{"compound": "Ti₂CoAl", "space_group": "R3m", "system": "(11-20) facet, 8.5 Å film", "method": "r2SCAN", "remark": "doubtful", "magnetic moment per atom [μB/atom]": 0.32}
{"compound": "In2Ga2ZnCuO8", "space_group": "Pm", "method": "PBEsol", "magnetic moment per atom [μB/atom]": 0.07}
{"compound": "Fe₂Pd₈Ag", "system": "(100)-cut slab, about 13 Å thick (on the ordered crystal's own axes), with Ni for the outermost Fe", "method": "PBEsol", "magnetic moment per atom [μB/atom]": 0.56}
{"compound": "MnNiSn", "space_group": "P6₃/mmc", "system": "(11-20) facet, 8.6 Å film", "method": "TM", "magnetic moment per atom [μB/atom]": 1.35}
{"compound": "Fe₅Pt₂PdNi₂", "space_group": "P4/mmm", "method": "EV93", "magnetic moment per atom [μB/atom]": 1.65}
{"compound": "RuCoNi", "space_group": "C2/m", "system": "(100) surface, 20.9 Å film", "method": "PBEsol", "magnetic moment per atom [μB/atom]": 0.42}
{"compound": "Heusler Co₂MnGa", "system": "(110) facet, 4.0 Å film", "method": "vdW-DF-cx", "magnetic moment per atom [μB/atom]": 1.26}
{"compound": "MnIr₃Al₂", "space_group": "P-3m1", "method": "r2SCAN+SOC", "magnetic moment per atom [μB/atom]": 0.71}
{"compound": "K2VCl3F", "space_group": "Immm", "system": "(010) surface, 7.3 Å film", "method": "HSE12s", "remark": "not the ground state", "magnetic moment per atom [μB/atom]": 0.43}
{"compound": "VSn₂", "system": "(0001)-cut slab, about 7 Å thick", "method": "TASK", "magnetic moment per atom [μB/atom]": 1.03}
{"compound": "Mg₂Cr₂O₇", "space_group": "C2/m", "system": "(110) facet, 9.9 Å film", "method": "r2SCAN+rVV10", "magnetic moment per atom [μB/atom]": 0.18}
{"compound": "IrNi₃", "space_group": "P4/mmm", "system": "(110) facet, 7.3 Å film", "method": "PBEsol", "magnetic moment per atom [μB/atom]": 0.43}
{"compound": "Fe₅Si", "space_group": "Cmmm", "system": "(010) facet, 11.8 Å film", "method": "HSEsol", "magnetic moment per atom [μB/atom]": 2.23}
{"compound": "CrCoPt₂", "space_group": "I4/mmm", "method": "PBEsol+SOC", "remark": "not the ground state", "magnetic moment per atom [μB/atom]": 0.88}
{"compound": "Ag₂FeSnSe₄", "space_group": "Pmn2₁", "method": "PBEsol", "remark": "not the ground state", "magnetic moment per atom [μB/atom]": 0.49}
{"compound": "MnRh₂Ga", "space_group": "Fm-3m", "system": "(110) facet, 8.4 Å film", "method": "r2SCAN", "magnetic moment per atom [μB/atom]": 1.20}
{"compound": "V₂HfMoO₈", "space_group": "Cmm2", "method": "PBEsol", "magnetic moment per atom [μB/atom]": 0.19}
{"compound": "UAl3", "space_group": "Pm-3m", "system": "(111) surface, 9.7 Å film", "method": "r2SCAN", "remark": "not the ground state", "magnetic moment per atom [μB/atom]": 0.69}
{"compound": "MnRh₂Al", "space_group": "Fm-3m", "system": "(110) facet, 6.3 Å film", "method": "HSE06", "magnetic moment per atom [μB/atom]": 1.26}
{"compound": "Ta₃VPt₄", "space_group": "Fmm2", "method": "MS0", "magnetic moment per atom [μB/atom]": 0.12}
{"compound": "Ir4Co5", "system": "(110) film, about 11 Å thick ({100} on the underlying cubic axes), with Ru for the outermost Co", "method": "PBEsol", "magnetic moment per atom [μB/atom]": 0.38}
{"compound": "Cs2UBr6", "space_group": "Fm-3m", "system": "(111) surface, 6.4 Å film", "method": "r2SCAN", "magnetic moment per atom [μB/atom]": 0.22}
{"compound": "FeCo₅", "space_group": "P-62m", "system": "(10-10) facet, 11.1 Å film", "method": "r2SCAN", "magnetic moment per atom [μB/atom]": 1.94}
{"compound": "LaIrCoO₆", "space_group": "P312", "system": "(11-20) facet, 7.6 Å film", "method": "PBEsol", "magnetic moment per atom [μB/atom]": 0.18}